Within RPBE ΔSCF on r2SCAN+rVV10 geometries, a surface Co atom (bonded to H and 9 Co; level with the adsorbate-free surface's top heavy atom; one of 2 alike) beside reacted PH3 (split into PH2 (on Co) and H (on Co)) on clean Co(0001) surface (adsorption density 1.19 nm⁻²) (remark: its lab check passed, but had no case like this; other products may be lower; about the mean of a spin-split line) is found to have a core-level Co 2p3/2 binding-energy shift (relative to the substrate's own line) of -0.13 eV.
A surface Co atom (bonded to 7 Si, and to I of the adsorbate; 0.4 Å below the adsorbate-free surface's top heavy atom) beside intact adsorbed SiH2I2 on CoSi₂(111) (bare, Si-Co-Si termination) (adsorption density 0.91 nm⁻²) was studied in PBEsol ΔSCF on r2SCAN+rVV10 geometries (remark: its lab check passed, but had no case like this; at best metastable, as a reacted form is lower), where its core-level Co 2p3/2 binding-energy shift (relative to the substrate's own line) equals -0.32 eV.